Crystal & Space group & System & lab value & Functional & Remark & Result \\
\hline
platinum(II) iodide & R$\bar{3}$ & - & PtI2 (P21/c): density = 7.65 g/cm³ & HSE06+D3 & - & computed least direct gap 1.66 eV; density 8.12 g/cm³; energy above competing phases 40 meV/atom \\
BiSnTe (bismuth tin telluride) & Imm2 & - & - & r²SCAN & - & shear modulus 18 GPa; Young's modulus 45 GPa \\
AlSi2C2N & P3m1 & temperature: 300, grain: 20 & - & Boltzmann equation in r²SCAN+rVV10 & - & mean lattice thermal conductivity at 300 K by the Boltzmann equation in r2SCAN 243.29 W/(m K); lattice thermal conductivity in its worst direction at 300 K by the Boltzmann equation in r2SCAN 181.40 W/(m K); ratio of the best direction's lattice thermal conductivity to the worst's at 300 K by the Boltzmann equation in r2SCAN 1.51; mean width of the phonons, as a share of their frequency, at 300 K by the Boltzmann equation in r2SCAN 0.16 %; share of the lattice thermal conductivity that is tunnelling between modes at 300 K by the Boltzmann equation in r2SCAN 0.31 %; mean lattice thermal conductivity in r2SCAN with dispersion forces at 300 K in grains of 20 nm 29.55 W/(m K) \\
Mg$_2$HgZnSb$_4$ (magnesium mercury zinc antimonide) & Pc & - & - & r²SCAN & - & computed least direct gap 0.80 eV \\
zinc-blende InP & F-43m & - & band gap = 1.42 eV & an optimally tuned hybrid with spin-orbit coupling & - & computed band gap 1.58 eV \\
Cu$_2$Ta$_4$O$_{11}$ (copper tantalum oxide) & C2/c & - & - & r²SCAN+U & - & bulk modulus 205 GPa \\
Sc3SiSe2 & C2/c & - & - & r²SCAN & - & phonon-limited resistivity at 300 K along the best direction in r2SCAN, with any correction for spin-orbit coupling 18.65 μΩ cm \\
Mg2VO3 & P-3m1 & - & - & r²SCAN+U & - & free path beyond which half of the heat is carried at 300 K by the Boltzmann equation in r2SCAN+U 27.3 nm; share of the heat-carrying phonons' scattering that is by four-phonon collisions at 300 K by the Boltzmann equation in r2SCAN+U 7.0 % \\
Mg$_2$NiO$_3$ (magnesium nickel oxide) & P$\bar{3}$m1 & temperature: 300 & - & Boltzmann equation in PET-OMat, on a structure that the potential relaxed and DFT didn't & without scattering by spins & lattice thermal conductivity along b at 300 K by the Boltzmann equation in a learned potential 21.76 W/(m K); lattice thermal conductivity along c at 300 K by the Boltzmann equation in a learned potential 14.64 W/(m K) \\
(0 0 1)-oriented BeSiO$_3$ surface & Ibam & - & - & r²SCAN & - & ionization potential 8.00 eV \\
Cs$_3$Ge (cesium germanide) & P1 & - & - & r²SCAN & - & largest atomic moment 0.05 μB; magnetisation 0.00 T; size of the spin polarisation at Fermi level 0.00 % \\
In$_7$GaP$_8$ (indium gallium phosphide) & F$\bar{4}$3m & - & - & r²SCAN+rVV10 & - & net magnetic moment 0.00 μB per atom \\
Sr$_3$PbSeS$_3$ & Pm$\bar{3}$m & - & - & G₀W₀@r²SCAN & - & complexity factor of the holes by G0W0 0.9; hole mass by G0W0, in the lightest direction 0.20 mₑ; hole mass by G0W0, in the heaviest direction 0.20 mₑ; assured complexity factor of the holes by G0W0 0.9; assured density-of-states mass of the holes by G0W0 0.18 mₑ \\
Bi$_8$Fe$_5$Cr$_3$O$_{24}$ (bismuth iron chromium oxide) & P1 & - & - & r²SCAN+U & - & net magnetic moment 0.05 μB per atom \\
Nb$_4$N$_5$ (niobium nitride) & I4/m & - & - & r²SCAN, from the optical spectrum & - & plasma energy of the free electrons 5.04 eV \\
As$_2$KPZn$_4$ & R-3m & - & - & r²SCAN+rVV10 & - & formation energy -0.36 eV per atom \\
CaY3O2N2 & P3m1 & - & - & r²SCAN & - & bulk modulus 68 GPa \\
Mg$_4$RhCu$_6$Si$_6$ (magnesium rhodium copper silicide) & Im$\bar{3}$m & - & - & PBEsol & - & net magnetic moment 0.00 μB per atom \\
Y$_3$Zr$_9$Pt$_9$Au$_3$Sb$_{14}$As$_2$ & R3 & - & - & r²SCAN & - & density 10.19 g/cm³; cohesive energy 5.05 eV/atom \\
RbZnBrCl$_2$ & Pnma & gap: G0W0 & - & the Bethe-Salpeter equation (on r²SCAN's bands, from G0W0's gap) & - & computed photon energy of the first bright exciton (counted from G0W0's gap) 5.62 eV \\
CaLa2Te4 & I-42d & - & - & AMSET without the carriers' screening of phonons (r²SCAN's bands fitted to HSE06's, with spin-orbit coupling) & - & mobility of holes at 600 K by AMSET 12 cm²/(V s); peak power factor with holes at 600 K by AMSET 7.2 μW/(cm K²); Seebeck coefficient with 10¹⁹ holes per cm³ at 600 K by AMSET 372 μV/K; peak figure of merit with holes at 600 K for an assumed lattice 0.32; mobility of holes at 600 K by AMSET along the second-best axis 16 cm²/(V s); rate at which polar phonons scatter holes in the pure crystal at 600 K 208.1 per ps \\
GaSCl & P2$_1$3 & - & - & DD-RSH-CAM with spin-orbit coupling & - & computed band gap 5.57 eV \\
Na5Sn2Bi & P4/mmm & - & - & r²SCAN+rVV10, for the best-conducting or the mean polarisation & - & energy of the lowest plasmon for the best-conducting or the mean polarisation 2.72 eV \\
Rb$_2$TlGaTe$_4$ (rubidium thallium gallium telluride) & I$\bar{4}$2m & - & - & r²SCAN & - & formation energy -0.76 eV per atom \\
(1 1 0)-oriented yttrium oxyfluoride surface & P2/c & - & - & r²SCAN & - & surface energy 1.03 J/m² \\
Y-Tc-Ru compound YTcRu & Cmcm & - & - & r²SCAN & - & density 8.87 g/cm³; energy above competing phases 13 meV/atom; cohesive energy 5.82 eV/atom; states at Fermi level 0.78 per eV per atom \\
K$_6$NaCaSc(CN$_2$)$_6$ & P2/m & - & - & HSE06 & - & lattice thermal conductivity along a at 300 K by the Boltzmann equation in HSE06 1.30 W/(m K); lattice thermal conductivity along b at 300 K by the Boltzmann equation in HSE06 1.14 W/(m K); lattice thermal conductivity along c at 300 K by the Boltzmann equation in HSE06 0.87 W/(m K); free path beyond which half of the heat is carried at 300 K by the Boltzmann equation in HSE06 3.4 nm; mean lattice thermal conductivity with one isotope of each element at 300 K by the Boltzmann equation in HSE06 1.12 W/(m K); share of the heat-carrying phonons' scattering that is by four-phonon collisions at 300 K by the Boltzmann equation in HSE06 27.2 % \\
PbCd$_2$TiO$_6$ (lead cadmium titanium oxide) & R3 & - & - & r²SCAN & - & density-of-states mass of the electrons 0.35 mₑ; density-of-states mass of the holes 4.27 mₑ; electrons' least distance to the next band, among the states near their edge 2.04 eV; electron mass in the lightest direction 0.27 mₑ; electron mass in the heaviest direction 0.65 mₑ; distance from the electrons' edge to the other spin's 0.00 eV \\
Pb$_6$TiO$_8$ (lead titanium oxide) & P2$_1$ & (0 0 1) surface & - & r²SCAN & - & surface energy 0.04 J/m² \\
Nb-Mo-In compound Nb$_2$MoIn$_8$ & I4/mmm & - & - & a learned potential, on a structure that the potential relaxed and DFT didn't & - & volume by a learned potential, on a structure that it relaxed and DFT didn't 22.90 Å³ per atom; formation energy by a learned potential, on a structure that it relaxed and DFT didn't 0.018 eV per atom; energy above rivals by a learned potential, on a structure that it relaxed and DFT didn't 99 meV per atom \\
NiRh3O6 & R3 & - & - & r²SCAN & - & shear modulus 89 GPa; Young's modulus 236 GPa \\
Ba$_2$PtTiO$_6$ (barium platinum titanium oxide) & Fm$\bar{3}$m & - & - & r²SCAN & - & electrons' distance to the next band at their edge 0.00 eV; holes' least distance to the next band, among the states near their edge 0.00 eV; hole mass in the lightest direction 2.53 mₑ; hole mass in the heaviest direction 2.53 mₑ; distance from the holes' edge to the other spin's 0.00 eV; holes' distance to the next band at their edge 0.00 eV \\